Computed values

Li4Eu3GeAs2 (R-3m)
functional: r2SCAN+rVV10
density: 5.63 g/cm³
energy above competing phases: 29 meV/atom
cohesive energy: 3.28 eV/atom
states at Fermi level: 0.19 per eV per atom